{"compound": "monoclinic ZrO2", "space_group": "P21/c", "system": "N on O's site next to N on O's site, charge +1, spin 1/2, on the O site with 3 Zr at a mean 2.09 Å and the O site with 3 Zr at a mean 2.09 Å, about C1 symmetry, nucleus: Zr with 5 O at 2.10 to 2.19 Å and 2 N at 2.11 to 2.21 Å, 2.11 Å from the atom with the most spin", "method": "PBEsol on HSE06 geometries", "CQ(⁹¹Zr) [MHz]": -44.9, "net unpaired spin inside the atomic Voronoi polyhedron [electrons]": 0.005}
{"compound": "bare (0001) β-Si3N4", "system": "surface N atom (bonded to H and 2 Si; 0.3 Å below the adsorbate-free surface's top heavy atom) beside reacted hexafluoroacetylacetone (enol) (split into C5HF6O2 (on N and Si) and H (on N)), adsorbate coverage of 0.67 per nm²", "method": "r²SCAN ΔSCF on r²SCAN+rVV10 geometries", "remark": "its lab check passed, but had no case like this; the surface is metastable, as it has a lower form; other products may be lower", "N 1s core-level binding energy (CLBE, from the surface's pre-adsorption vacuum level, aligned to one measured peak) [eV]": 403.21, "N 1s binding energy shift relative to the substrate peak [eV]": 0.57, "N 1s core-level shift excluding final-state screening, relative to the same line of the substrate [eV]": -0.05, "final-state contribution to the N 1s core-level shift relative to the substrate peak [eV]": 0.62}
{"compound": "the reaction Ti(CH3)2Cp2* → Ti(CH3)2(Cp)* + (Cp)* on Si/Ti-terminated Ti5Si3(0001)", "method": "RPBE//rev-vdW-DF2", "remark": "this method puts whole depositions too far uphill; the program warned about an electronic state", "reaction energy for separately adsorbed reactants and products [eV]": -1.46}
{"compound": "aqueous cleavage of the Si-O bond of Si(OH)F2-OH by HF2⁻ with NH4⁺", "system": "3 more waters included explicitly, 1 mol dm⁻³ etchant with its components already associated, proceeds associatively", "method": "PBE0-D3(BJ)/SMD//B3LYP-D4", "remark": "this method missed its lab check", "Gibbs free energy of the reactant complex relative to the separated reactants at 25 °C [kJ mol⁻¹]": 3.8, "Gibbs free energy of the first transition state (Si-F bond formation and H transfer) relative to the separated reactants at 25 °C [kJ mol⁻¹]": 31.7, "Gibbs energy change from the separated reactants to the first intermediate (adduct) at 25 °C [kJ mol⁻¹]": -7.4, "ΔG(separated reactants → adduct Int2) at 25 °C [kJ mol⁻¹]": 6.9, "ΔG(separated reactants → Si-O cleavage TS3) at 25 °C [kJ mol⁻¹]": 29.6, "Gibbs free energy of the product complex relative to the separated reactants at 25 °C [kJ mol⁻¹]": -17.2}
{"compound": "monoclinic HfO2", "system": "tin-for-hafnium substitution complexed with a lutetium-for-hafnium substitution, charge 0, spin 1/2, about C1 symmetry, nucleus: Hf with 7 O at 2.03 to 2.21 Å, 2.21 Å from the atom with the most spin", "method": "PBEsol on HSE06 geometries", "remark": "the isotropic part lacks core polarization", "¹⁷⁷Hf Fermi contact hyperfine interaction [MHz]": -8.46, "dipolar ¹⁷⁷Hf hyperfine coupling constant T (A∥ = a_iso + 2T) [MHz]": -0.36}
{"compound": "cubic Y2O3", "space_group": "Ia-3", "system": "Al on Y's site next to Ge on Y's site, in its lowest form at each charge", "method": "HSE06 hybrid DFT", "remark": "not checked against measurements", "relaxation volume at charge +1, Fermi level at the top of the valence band [Å^3]": -23.0, "relaxation volume in charge state +1 with the Fermi level at the conduction band minimum [Å^3]": -18.4, "min. slope of formation energy vs. (001) biaxial tensile strain across orientational variants of the defect, q = +1, EF = VBM [meV/%]": 162, "largest (most positive) strain derivative of the formation energy among defect orientations, (001) biaxial tension, charge state +1, Fermi level at the valence band maximum [meV/%]": 311, "rate of change of the formation energy with uniaxial-stress tensile strain along [110], q = +1, Fermi energy at the valence band edge, lowest value over orientations [meV/%]": 29, "upper limit over orientations of the formation energy vs. tensile strain slope, uniaxial stress along [110], charge +1, Fermi energy at the valence band edge [meV/%]": 177}
{"compound": "titanium nitride TiN", "space_group": "Fm-3m", "system": "suspended (100)-oriented film, 1.06 nm in thickness,, slab of 5 atomic layers, ordered H adlayer (5.6 atoms/nm²) on the top surface", "method": "PBEsol on rescaled r²SCAN geometries", "electronic density of states D(EF) per atom of the conducting material [states/(eV atom)]": 0.402}
{"compound": "pristine (111) facet of Ag", "system": "ordered monolayer of the carboxylic acid C13H10O2 (R-COOH → RCOO* + ½ H2, R = biphenyl-4-yl), molecules packed at 3.97 per nm², 2 to a cell", "method": "rev-vdW-DF2", "remark": "this kind of calculation missed its lab check; such tilts were far too large", "mean tilt angle θ of the tails relative to the surface normal [°]": 21}
{"compound": "bare MgO(100)", "system": "Zr atom (bonded to 4 N, and to O of the surface) of intact adsorbed Zr(NMe2)4, coverage 0.71 per nm²", "method": "r²SCAN on r²SCAN+rVV10 geometries", "Bader effective charge of zirconium in the ground state [e]": 2.38, "net Bader charge of the core-ionized zirconium atom, core-hole charge included [e]": 2.28, "increase in the adsorbate's Bader electron population with the core hole (an overestimate of the charge transfer)": 0.21}
{"compound": "amorphous In-Ga-Zn oxide (In:Ga:Zn = 3:2:1)", "system": "Ga atom (bonded to 5 O; 2.45 Å from the defect) at interstitial H (charge +1; as a hydroxyl; nearest metals Ga at 2.4 Å, In at 2.6 Å, Ga at 2.7 Å, Ga at 2.7 Å and In at 3.2 Å)", "method": "HSE06 on r²SCAN geometries", "remark": "such values missed their lab check; a learned potential made the glass", "⁷¹Ga quadrupolar coupling constant C_Q [MHz]": -18.2}
{"compound": "gas-phase ligand-exchange reaction NbBr5 + SiH2Cl2 → NbHBr4 + SiHBrCl2", "method": "transition-state theory with Eckart tunneling on r²SCAN-D4//ωB97X-D3(BJ)", "remark": "not checked against measurements", "log10 of the high-pressure-limit rate constant (cm³ molecule⁻¹ s⁻¹) at 100 °C": -24.6, "log10 of the high-pressure-limit rate constant (cm³ molecule⁻¹ s⁻¹) at 200 °C": -22.7, "log10 of the high-pressure-limit rate constant (cm³ molecule⁻¹ s⁻¹) at 300 °C": -21.4, "log10 of the high-pressure-limit rate constant (cm³ molecule⁻¹ s⁻¹) at 400 °C": -20.5}
{"compound": "MoCl5 adsorbed on monolayer WSe2 (freestanding)", "system": "molecular adsorption, coverage 0.66 nm⁻²", "method": "HSE06-D3//r²SCAN+rVV10", "remark": "not checked against measurements; the program warned about an electronic state; the gap nearly closes, so it's sensitive to the cell and method", "electronic adsorption energy ΔE_ads, exothermic negative [eV]": -0.88}
{"compound": "transfer of one oxygen atom from HCOOH* to the surface, leaving CHOH*, on Rh(211) initially covered with 1.7 Cp rings/nm²", "system": "surface cell area 1.78 nm²", "method": "harmonic transition-state theory on rev-vdW-DF2", "remark": "this method missed its lab check on clean surfaces' barriers; the barrier may be too high, as the path starts above the reactants' lowest state; the search may have missed a lower arrangement of the layer", "log10 of the forward rate constant in s⁻¹ at 200 °C": 0.5, "log10 of the forward rate constant in s⁻¹ at 300 °C": 2.5, "log10 of the forward rate constant in s⁻¹ at 400 °C": 3.9, "log10 of the backward rate constant in site⁻¹ s⁻¹ at 300 °C and unit coverages": 0.3}
{"compound": "amorphous tin zinc oxide (Sn:Zn = 1:2 in atomic ratio) with interstitial hydrogen", "system": "154-atom supercell, sample 2, EF at the CBM, referenced to ½H2", "method": "HISS", "remark": "a learned potential made the glass; the activation energy is too high, to judge by measurements on In-Ga-Zn oxides", "E_f + Em (lowest formation energy, long-range migration barrier), q = +1 [eV]": 0.56}
{"compound": "4H-SiC", "system": "vacancy on the carbon sublattice complexed with an oxygen-for-carbon substitution, h and k C sites, moment 0 μB for q = 0 and 1 μB for q = -1, metastable structure for q = 0", "method": "HSE06 hybrid DFT", "E(0/1-) - E_VBM [eV]": 2.97, "E_CBM - E(0/1-) [eV]": 0.17}
{"compound": "bond scission in (CH3)3CNH2* yielding (CH3)3CNH* + H* on Al-terminated Al3Ta(110) after adsorption of an additional 17.2 Al atoms nm⁻²", "system": "surface cell area 1.4 nm²", "method": "harmonic transition-state theory on r²SCAN+rVV10//rev-vdW-DF2", "remark": "the same calculation in rev-vdW-DF2 missed its lab check on clean surfaces' barriers", "log10 of the forward rate constant in s⁻¹ at 200 °C": 3.0, "log10 of the forward rate constant in s⁻¹ at 300 °C": 4.8, "log10 of the forward rate constant in s⁻¹ at 400 °C": 6.1, "log10 of the backward rate constant in site⁻¹ s⁻¹ at 300 °C and unit coverages": -1.5, "log10 of the fraction of gas-phase collisions with the surface that lead to reaction at 300 °C": -4.1}